Simulation summary

HSE06, on the structure from r2SCAN+rVV10, of the electrons alone, at long wavelengths run on I4Rb2Zn (P2_1/m) finished: Δn (HSE06) = 0.022, n_HSE06 = 1.786